Calculated properties

Within r2SCAN, RbInP2O7 in P21/c is found to have a heat of formation of -2.4 eV/atom. Within r2SCAN, CFe$_{2}$La$_{2}$Si$_{2}$ in C2/m is found to have a heat of formation of -0.5 eV/atom. sodium bismuth oxide (Na$_{5}$BiO$_{4}$) in Cm was studied in r2SCAN, where its heat of formation equals -1.4 eV/atom. Within HSE06, lutetium magnesium oxide (Lu$_{2}$MgO$_{4}$) in Pbam is found to have a heat of formation of -3.3 eV/atom. Within r2SCAN+rVV10, F$_{3}$OTa in Immm is found to have a heat of formation of -3.3 eV/atom. LiAlSiS4 in I-4 was studied in HSEsol, where its heat of formation equals -1.1 eV/atom. Na$_{3}$S$_{3}$Sb in R3c was studied in PBE, where its heat of formation equals -0.9 eV/atom. Within r2SCAN+U, rubidium cobalt oxide (RbCoO$_{2}$) in I-42d is found to have a heat of formation of -1.4 eV/atom. potassium tantalum telluride (K$_{3}$TaTe$_{4}$) in I-43m was studied in PBE, where its heat of formation equals -0.8 eV/atom. zinc nickel manganese oxide (ZnNiMnO$_{4}$) in Imma was studied in PBE, where its heat of formation equals -1.4 eV/atom. AgScSn2S6 in C2/m was studied in r2SCAN, where its heat of formation equals -0.8 eV/atom. Within r2SCAN, the Li-Cd-Pb compound Li$_{2}$CdPb in F-43m is found to have a heat of formation of -0.3 eV/atom. Within LDA, the Na-In-Sn-Bi compound Na$_{3}$In$_{2}$Sn$_{2}$Bi in Cmcm is found to have a heat of formation of -0.2 eV/atom. BC$_{3}$KN$_{3}$ in P-31m was studied in r2SCAN, where its heat of formation equals -0.1 eV/atom. alpha-INTi in Pmmn was studied in r2SCAN+D3, where its heat of formation equals -1.4 eV/atom. the Na-Pb compound NaPb$_{3}$ in P6$_{3}$/mmc was studied in LDA, where its heat of formation equals -0.1 eV/atom. Within r2SCAN, Ga$_{3}$NaP$_{2}$S$_{2}$ in P-4m2 is found to have a heat of formation of -0.8 eV/atom. Within r2SCANh, lithium titanium oxide (Li$_{4}$TiO$_{4}$) in Fmm2 is found to have a heat of formation of -2.6 eV/atom. Within r2SCAN+U, TbAcFe2O6 in Pmc21 is found to have a heat of formation of -2.8 eV/atom. cesium lithium iron sulfide (CsLiFe$_{2}$S$_{4}$) in Cm was studied in r2SCAN, where its heat of formation equals -0.9 eV/atom. Within r2SCAN, Ba4P2O in Cmce is found to have a heat of formation of -1.7 eV/atom. Within r2SCAN, ThReOsP2 in P4/nmm is found to have a heat of formation of -0.8 eV/atom. Within r2SCAN+U, chromium fluoride (Cr$_{3}$F$_{7}$) in Cmmm is found to have a heat of formation of -2.8 eV/atom. Ag$_{5}$F$_{12}$H$_{2}$ in C2/m was studied in r2SCAN, where its heat of formation equals -1.4 eV/atom. sodium lanthanum antimonide (Na$_{3}$La$_{2}$Sb$_{3}$) in R-3m was studied in r2SCAN+rVV10, where its heat of formation equals -1.0 eV/atom. thallium tungsten oxide (Tl$_{2}$WO$_{4}$) in P-3m1 was studied in HSE06, where its heat of formation equals -1.6 eV/atom. Experimentally, Tl2WO4 (phase not stated) has a formation enthalpy of -1159 kJ/mol (298 K). Within r2SCAN, the Li-Lu compound Li$_{3}$Lu in P6$_{3}$/mmc is found to have a heat of formation of 0.2 eV/atom. NaBiMnO4 in P4/nmm was studied in r2SCAN+U, where its heat of formation equals -1.6 eV/atom. Within r2SCAN+U, barium chromium oxide (BaCr$_{2}$O$_{4}$) in Fd-3m is found to have a heat of formation of -2.4 eV/atom. Within PBE, sodium vanadium sulfide (Na$_{3}$VS$_{4}$) in P-42$_{1}$c is found to have a heat of formation of -1.0 eV/atom. the Rh-Be-Al compound Rh$_{2}$BeAl in Cmmm was studied in r2SCAN, where its heat of formation equals -0.9 eV/atom. Within r2SCAN, calcium iron sulfide (CaFe$_{2}$S$_{4}$) in C2/c is found to have a heat of formation of -1.1 eV/atom.